DFT results

With r²SCAN, we obtain for the H–Al complex (H_i–Al_Si) in 4H-CSi [P63mc] (4H polytype, charge 0, Cs symmetry, local vibrational mode: the highest of 4, mainly a stretch of C-H) (remark: rough, as the stretch pulls hard on its neighbours) a harmonic wavenumber of 2976 cm^-1, a wavenumber ν̃ in the harmonic approximation for ²H on the defect's H site of 2177 cm^-1 and a wavenumber ν̃ in the harmonic approximation (C-13 rather than C-12 at a site 1.10 Å away from the defect's H) of 2969 cm^-1.